## Ga8P5As3 (P3m1, #156), Zn_Ga (site 2 of 8), sublattice concentration 1/24
PET-OMat-S+D3(BJ) (machine-learned potential) results
energy of substitution: 0.62 eV

## Bi6TeO12 (R-3, #148), P_O (next to 1 Te), sublattice concentration 1/24
GGA-PBEsol results
energy of substitution: 4.65 eV

## Fe8Zn (I4/mmm, #139), B_i⁰, calculated in a cell of 27 atoms
HISS results
remark: doubtful
total spin magnetic moment of the cell: 65.05 μB

## Cu3PSe4 (Pmn2_1, #31), Co_Cu (site 2 of 2), sublattice concentration 1/12
BLYP results
remark: doubtful: it includes the strain energy of another functional's geometry
energy of substitution: 0.59 eV

## Rb2HgGeSe4 (I-4, #82)
GGA-PBEsol results
direction-averaged hole mass mh (harmonic mean): 0.622 m0

## Ga2Al3PAs4 (Imm2, #44), Vac_Ga⁰ (next to 4 As), pure-element reservoirs, 30-atom supercell
MACE-MPA-0 (machine-learned potential) results
formation energy E_f: 3.04 eV

## MgCd2S3 (Cmc21), (010) surface, 10.6 Å film
GGA-PBEsol results
calculated direct band gap: 1.978 eV

## AgAl (P4/nmm, #129), (100) face, 4.3 Å thick
HSE results
remark: doubtful
density of states within about 0.2 eV of the Fermi energy: 0.338 states/eV per atom

## SnGe2Se2Te (P3m1, #156), Ga_Ge (site 2 of 4), sublattice concentration 1/12
DFT-LDA results
energy of substitution: -0.11 eV

## PdAu, (100) film, about 9 Å thick ({0001} on the underlying hexagonal axes), with Cu for the outermost Au
GGA-PBEsol results
density of states within about 0.2 eV of the Fermi energy: 0.745 states/eV per atom

## AuAg4Ga (Amm2, #38), Ge_Ga, sublattice concentration 1/6
PET-MAD-S 1.6 (machine-learned potential) results
energy of substitution: 0.53 eV

## Sc4Pt2AgZn (R-3m, #166), Vac_Zn⁰, calculated in a cell of 32 atoms
r²SCAN results
mean outward displacement of first-shell atoms from the defect site: -0.062 Å
largest displacement magnitude among host-lattice atoms: 0.074 Å

## Zr2Al3 (Fdd2), (100) surface, 11.9 Å film
WC results
density of states within about 0.2 eV of the Fermi energy: 0.688 states/eV per atom

## Ga3AlN2As2 (Pm), neutral Al-on-As antisite (next to 1 Al and 3 Ga), 32-atom cell
r²SCAN results
mean outward displacement of first-shell atoms from the defect site: -0.088 Å
largest displacement magnitude among host-lattice atoms: 0.573 Å

## Sc3RhGaAl2SnGe (Pm, #6)
N12 results
remark: doubtful: it includes the strain energy of another functional's geometry
ΔEf: -0.82 eV per atom

## BaMn2Bi2 (I4/mmm), (100) surface, 6.8 Å film
PBEsol+DMFT results
remark: not the ground state
maximum long-time d-shell magnetic moment in the paramagnetic phase: 3.446 μB
largest instantaneous d-electron local moment: 3.600 μB